Calculated properties

When rhombohedral intermetallic Na4PtPd (R-3m, #166) is calculated with PET-OMat-S (machine-learned potential), the polycrystalline shear modulus in the Voigt-Reuss-Hill approximation is 7.49 GPa, the Young's modulus E in the Hill approximation is 20.08 GPa, the elastic constant C11 is 31.50 GPa, the elastic constant C12 is 16.17 GPa, the elastic constant C13 is 16.31 GPa and the elastic constant C33 is 28.61 GPa.
When hexagonal intermetallic AgAu4In (P-6m2, #187) is calculated with PBEsol, the electronic density of states near the Fermi level (within about 0.2 eV) is 0.280 states/eV per atom.